At the transition-state theory on optB88-vdW//r²SCAN+rVV10 level, pentanenitrile adsorbed on a-SiO<sub>2</sub> (4.1 OH/nm²) (A = 1.45 nm², P = 10 Pa) (remark: not checked against measurements; one patch of a glass that a learned potential made; the slab has a lower form) shows a common logarithm of the fraction of sites occupied by the intact molecule at equilibrium at 250 °C, disregarding reactions of -0.8.
According to transition-state theory on rev-vdW-DF2//r²SCAN+rVV10, HfI4 adsorbed on a full inhibitor layer of acetylacetone (enol) (bound by Hacac + NH2* → C5H7O2* + NH3; 3.4 per nm²) on amorphous Si<sub>3</sub>N<sub>4</sub> surface with 4.3 NH<sub>2</sub> nm⁻² and 4.3 NH nm⁻² (A = 1.16 nm², P = 10 Pa) (remark: not checked against measurements; one patch of a glass that a learned potential made; the slab has a lower form; with estimated vibrations) has a common logarithm of the fraction of sites occupied by the intact molecule at equilibrium at 250 °C, disregarding reactions of -3.4.
At the transition-state theory on r²SCAN+rVV10 level, RuO4 adsorbed on a full inhibitor layer of HCOOH (bound by HCOOH → CHO2* + ½ H2; 7.6 per nm²), less one molecule per cell, on bare Ru(0001) (1.57 nm² cell, gas at 10 Pa) (remark: not checked against measurements; the inhibitors move aside, over an unknown barrier; with estimated vibrations) shows a common logarithm of the fraction of sites occupied by the intact molecule at equilibrium at 250 °C, disregarding reactions of 0.0.
At the transition-state theory on r²SCAN+rVV10 level, RuO4 adsorbed on a full inhibitor layer of acetylacetone (enol) (bound by Hacac → C5H7O2* + ½ H2; 2.7 per nm²), less one molecule per cell, on bare Cu(111) slab (A = 1.48 nm², P = 10 Pa) (remark: not checked against measurements; the inhibitors move aside, over an unknown barrier; with estimated vibrations) shows a common logarithm of the fraction of sites occupied by the intact molecule at equilibrium at 250 °C, disregarding reactions of 0.0.